At the MACE-MPA-0+D3(BJ) (machine-learned potential) level, half-Heusler TiNiGe [F-43m, #216] shows an arithmetic mean of the Voigt and Reuss shear moduli of 70.50 GPa, a Young's modulus (Voigt–Reuss–Hill average) of 182.7 GPa, a second-order elastic constant C11 of 227.4 GPa, a second-order elastic constant C12 of 109.9 GPa, a second-order elastic constant C44 of 79.63 GPa and a Hill-averaged Poisson ratio of 0.296. At the PET-OMAD-S+D3(BJ) (machine-learned potential) level, MgZn2S2Se [P3m1, #156] shows an arithmetic mean of the Voigt and Reuss shear moduli of 24.80 GPa, a Young's modulus (Voigt–Reuss–Hill average) of 66.43 GPa, a second-order elastic constant C11 of 110.0 GPa, a second-order elastic constant C12 of 51.90 GPa, a second-order elastic constant C13 of 44.35 GPa and a second-order elastic constant C33 of 118.1 GPa. According to PBE, thallium lead iodide [Pm-3m, #221] has an arithmetic mean of the Voigt and Reuss shear moduli of 5.83 GPa, a Young's modulus (Voigt–Reuss–Hill average) of 15.60 GPa, a second-order elastic constant C11 of 37.77 GPa, a second-order elastic constant C12 of 5.09 GPa and a second-order elastic constant C44 of 2.42 GPa. According to PET-OMat-S (machine-learned potential), RuCo3Si8 [R-3m] has an arithmetic mean of the Voigt and Reuss shear moduli of 60.29 GPa, a Young's modulus (Voigt–Reuss–Hill average) of 160.5 GPa, a second-order elastic constant C11 of 230.4 GPa, a second-order elastic constant C12 of 109.1 GPa, a second-order elastic constant C13 of 125.7 GPa and a second-order elastic constant C33 of 249.0 GPa.